Calculated properties

When CN$_{2}$Ta$_{2}$Ti [Pm, monoclinic] is calculated with TPSS, the near-Fermi-level density of states (DOS, window half-width ≈ 0.4 eV) is 0.407 states/eV per atom.
When MoS$_{4}$Ti [P$\bar{6}$m2, hexagonal] is calculated with rev-vdW-DF2, the near-Fermi-level density of states (DOS, window half-width ≈ 0.4 eV) is 0.223 states/eV per atom.
We ran TPSS on GeSiW [I4mm, tetragonal] and found that its near-Fermi-level density of states (DOS, window half-width ≈ 0.4 eV) is 0.200 states/eV per atom.
We ran PW91 on 3C-Ag (remark: doubtful) and found that its near-Fermi-level density of states (DOS, window half-width ≈ 0.4 eV) is 0.267 states/eV per atom.